First-principles data

clean TiN(100), MoCl5 adsorbed on a full inhibitor layer of ethanethiol (bound by EtSH → C2H5S* + ½ H2; 5.0 per nm²), 10 Pa gas pressure, 1.78 nm² cell by transition-state theory on optB88-vdW//r2SCAN+rVV10 (remark: not checked against measurements; its electronic state is in doubt; the adsorbed precursor is ionized, so this holds only at about one per cell; with estimated vibrations) => log10 of the equilibrium fractional coverage by the intact molecule, ignoring reactions (400 °C) -6.5